Computed values

The (100) surface of MoIr2 (space group Pnma) (7.1 Å film) was studied in HSEsol (remark: doubtful: it includes the strain energy of another functional's geometry), where its surface energy equals 3.62 J m-2.

Sc4Pd2AgIn (10-10) (space group R-3m) (4.1-Å-thick slab) was studied in r2SCAN, where its surface energy equals 1.34 J m-2.

ZrS2 (001) (space group Fd-3m) (10.3-Å-thick slab) was studied in HISS (remark: doubtful: it includes the strain energy of another functional's geometry), where its surface energy equals 0.57 J m-2.

In2TeSe (11-20) (space group R-3m) (4.2-Å-thick slab) was studied in PBEsol, where its surface energy equals 0.32 J m-2.

Sc3Ru2Al (101) (space group P4/mmm) (12.3-Å-thick slab) was studied in PET-MAD-S 1.6 (machine-learned potential), where its surface energy equals 2.17 J m-2.

Within r2SCAN, Rb4SSe (101) (space group P4/mmm) (18.0-Å-thick slab) is found to have a surface energy of 0.17 J m-2.

Pt2Sn3 (10-11) (space group R-3c) (5.6-Å-thick slab) was studied in r2SCAN+SOC (remark: doubtful: it includes the strain energy of another functional's geometry), where its surface energy equals 0.78 J m-2.

LaPd4In2 (101) (space group I4/mmm) (8.7-Å-thick slab) was studied in HSE06 (remark: doubtful: it includes the strain energy of another functional's geometry), where its surface energy equals 1.04 J m-2.